First-principles data

| crystal | case | method | remark | (+3/+2) charge transition level above the VBM of amorphous InGaZn$_4$O$_7$ [eV] |
|---|---|---|---|---|
| an O vacancy with added H near the interface of amorphous Al2O3 on amorphous InGaZn4O7 | 2.2 Å into the amorphous InGaZn4O7 from interface 1 | HISS | one site in one model; a metastable level in HSE06; the glass itself may hold the carrier; the passivant doesn't stay bonded at the defect; includes a wider rearrangement of the stack; its depth differs with its charge; the same calculation in HSE06 missed its lab check | 2.77 |